Simulation summary

crystal & space group & system & functional & remark & result \\
\hline
Bi2PtCs2 & Cmcm & - & GW (G0W0 from r2SCAN) & - & calculated electronic band gap 0.91 eV \\
Ga2V6C & I4/mmm & (101)-oriented surface, 17.6 Å thick film & r²SCAN & - & average distance from each atom to its closest neighbor 2.143 Å; vertical distance between the film's topmost and bottommost nuclei 16.27 Å; separation of the closest pair of atoms 1.894 Å \\
MnMoNbTa & F-43m & (110)-oriented surface, 6.6 Å thick film & HSE06 & doubtful: it includes the strain energy of another functional's geometry & surface energy γ 1.89 J/m² \\
Al3Ag8 & C2/m & (001)-oriented surface, 10.1 Å thick film & MACE-MPA-0 (machine-learned potential) & - & surface energy γ 1.00 J/m² \\
Sc4As3S & Cmmm & neutral interstitial As (As_{i}), 32-atom supercell & r2SCAN+SOC & - & electronic density of states near the Fermi level (within about 0.4 eV) 0.241 states/eV per atom \\
CdZnIn4O8 & R3m & neutral In vacancy (4-fold site), 28-atom cell & r²SCAN & - & average outward relaxation of the first-neighbor shell around the defect 0.197 Å; maximum host-atom displacement Δr_max 0.234 Å \\
BaGeAs2 & I-42d & (110)-oriented surface, 7.9 Å thick film & r²SCAN & - & surface energy γ 0.43 J/m² \\
TaCu3 & P4/mmm & neutral Cu vacancy (13-fold site), 32-atom cell, Cu-rich & r2SCAN+D3(BJ)-ATM+SOC & - & defect formation energy 1.50 eV \\
CrMoNb2N4 & C2/m & neutral Cr-on-Nb antisite defect (CrNb), 32-atom supercell, referenced to the pure elements & PBEsol & - & defect formation energy 1.47 eV \\
AlZn2MgCa & I-4m2 & - & PBEsol & without LO-TO splitting & highest-frequency Γ mode without LO–TO splitting 278 cm⁻¹ \\
Sn2Ge2STe3 & R3m & Sb atom occupying a Sn lattice site (SbSn) (3-fold site), 1-in-8 replacement & r²SCAN & - & calculated largest Eg near the Fermi energy 0.465 eV; calculated E_LUMO − E_HOMO 0.000 eV \\
Zr4CN3 & P-1 & B atom occupying a C lattice site (BC), 1-in-4 replacement & HISS & - & electronic density of states near the Fermi level (within about 0.4 eV) 0.226 states/eV per atom \\
In2Au6Pd & C2/m & (100)-oriented surface, 8.9 Å thick film & PBEsol & doubtful & electronic density of states near the Fermi level (within about 0.2 eV) 0.301 states/eV per atom \\
Mg6Pt5Ag & P2/m & (001) surface, 20.5 Å film & HISS & - & WF 4.33 eV \\
InSc & P4/mmm & Hf atom occupying a Sc lattice site (HfSc), 1-in-16 replacement & vdW-DF-cx & - & electronic density of states near the Fermi level (within about 0.4 eV) 0.879 states/eV per atom \\
BaGa2Se4 & Cccm & - & PBEsol & - & mean atomic volume 28.3 Å^3/atom \\